Simulation summary

Task: estimate the r²SCAN+D3(BJ) result for Ga5AlP4As2 [P3m1] (+2% uniaxial strain along [11-20], other dimensions held).
Answer: computed band-gap energy 0.75 eV

Q: What does HSE give for NaTaO2 [P63/mmc]?
A: The computed band-gap energy is 2.36 eV.

Q: What does RS-DDH give for Al3SbS4Se2 [Cm]?
A: The computed band-gap energy is 3.24 eV.

Task: estimate the MS-B86bl result for Pd2PtSn [P4/mmm] (-4.5% biaxial strain in the (001) plane, other dimensions held).
Answer: computed band-gap energy 0.00 eV